Calculated properties

cubic perovskite GeTiO3 by DFT-PBEsol -> lowest ω_opt(Γ) (< 0 if imaginary) -243.3 cm-1, photon energy at which the absorption coefficient reaches 10 μm⁻¹ 2.752 eV, reflectance at 589 nm 32.11 %, optical constant n at 589 nm 3.614, k (589 nm) 0.065, optical constant n at 193 nm 1.391
RuFeMn8Ti10 (space group I4/mmm) by DFT-r2SCAN (remark: doubtful) -> E_f -0.22 eV atom⁻¹